Simulation summary

Hf5SnSb2 [C2/c], Ge substituting for Sn, 1 in 4 by hybrid DFT (HSE06) → substitution energy -0.84 eV
HfNb2C3 [P-3m1], Zr substituting for Nb, 1 in 8 by hybrid DFT (HSE06) → substitution energy -0.66 eV